First-principles data

1. monoclinic TaWCrAsP₂ [Cm, no. 8]: MACE-MPA-0 (machine-learned potential) frequency of the lowest Γ-point optical mode (negative values denote imaginary frequencies) 79.38 cm⁻¹